Computed values

CaAg2AlS4 (I-42m) by PBEsol+D3(BJ)+SOC (remark: doubtful: the average over energy may be far from the value at the Fermi level itself, and can even change the other way) → density of states within about 0.2 eV of the Fermi level 0.331 states/eV per atom
Hf3V2CN4 (P3m1), on the lattice of Nb3V2CN4 by hybrid DFT (HSE06) → density of states within about 0.2 eV of the Fermi level 0.163 states/eV per atom, spin polarisation near the Fermi level 15.13 %
ScZrRuIr (F-43m) by r2SCAN+SOC → density of states within about 0.2 eV of the Fermi level 0.243 states/eV per atom
HfWS2Te2 (P3m1) by hybrid DFT (HSE06) → density of states within about 0.2 eV of the Fermi level 0.228 states/eV per atom
YPdZnGe2 (I-4m2) by r2SCAN+SOC → density of states within about 0.2 eV of the Fermi level 0.198 states/eV per atom
antiperovskite La3CSn by PBEsol+SOC → density of states within about 0.2 eV of the Fermi level 0.536 states/eV per atom
AgCu8 (I4/mmm) by BEEF-vdW (remark: doubtful: the k-mesh, or the interpolation on it, may be too coarse) → density of states within about 0.2 eV of the Fermi level 0.299 states/eV per atom
Zn2CuAs (Fm-3m) by HISS+SOC → density of states within about 0.2 eV of the Fermi level 0.213 states/eV per atom, mean Fermi velocity 8.752 10⁵ m/s
MnGaSi (I4/mmm), -2% biaxial strain in the (001) plane by SG4 → density of states within about 0.2 eV of the Fermi level 0.723 states/eV per atom, energy relative to the unstrained cell 10.52 meV/atom, mean in-plane stress, positive in tension -6.618 GPa
PtAs (P-3m1) by DFT (PBEsol) → density of states within about 0.2 eV of the Fermi level 0.361 states/eV per atom, mean Fermi velocity 9.041 10⁵ m/s, Drude plasma energy (mean over directions) 6.741 eV, Drude plasma energy (in the basal plane) 7.231 eV, Drude plasma energy (along c) 5.636 eV, resistivity times mean free path, ρλ (mean over directions) 10.78 10⁻¹⁶ Ω m²
Sc2NS (R3m) by DFT (PBEsol) → density of states within about 0.2 eV of the Fermi level 0.440 states/eV per atom, mean Fermi velocity 3.535 10⁵ m/s, shear modulus (Hill average) 104.7 GPa, Young's modulus (Hill average) 254.4 GPa, elastic constant C11 277.6 GPa, elastic constant C12 81.67 GPa
AgNi2InSb (P3m1), on the lattice of CoNi2InSb by hybrid DFT (HSE06) → density of states within about 0.2 eV of the Fermi level 0.258 states/eV per atom